First-principles data

cubic Y2O3 in Ia-3, vacancy of O next to a vacancy of Y, in its lowest form at each charge by hybrid DFT (HSE06) (remark: not checked against measurements) → relaxation volume for q = -3, E<sub>F</sub> at the VBM 14.1 Å3, relaxation volume (charge state -3, electron reservoir at the CBM) 0.2 Å3, biaxial strain coefficient of the defect formation energy ((001) plane, tensile positive), lowest value over all orientations, charge state -3, Fermi energy at the valence-band edge -138 meV/%, biaxial strain coefficient of the defect formation energy ((001) plane, tensile positive), highest value over all orientations, charge state -3, Fermi energy at the valence-band edge -127 meV/%, lowest slope of formation energy vs. tensile strain among defect orientations, uniaxial stress along [110], charge -3, Fermi level at the valence band maximum -109 meV/%, max. dE_f/dε over orientations (uniaxial stress ∥ [110], tensile ε > 0, q = -3, E<sub>F</sub> = E<sub>VBM</sub>) -2 meV/%
clean Ir(111) surface, O atom (in C6H5CoO; bonded to C) of the adsorbed product of the step CoCp(CO)2 → Co(C5H5)(CO)* + CO*, coverage 0.98 per nm² by PBEsol ΔSCF on r²SCAN+rVV10 geometries (remark: its lab check passed, but had no case like this; the product may have lower forms) → Fermi-referenced O 1s XPS binding energy calibrated to a single measured peak 531.01 eV